First-principles data

- second transition state in the aqueous cleavage of the Si-C bond of SiF3-CH2CH2SiH3 (a cluster model of SiC or SiCO) by OH⁻, 3 further explicit waters, etchant at 1 mol/L, associative path; at this point: Si-O forms, Si-C breaks and H transfer: B3LYP-D4/C-PCM length of the Si–C bond to the leaving group 2.230 Å, magnitude of the imaginary vibrational frequency 1474 cm⁻¹, length of the partially formed Si-O bond 1.869 Å, angle between the incoming and leaving groups at the reaction center 78 degrees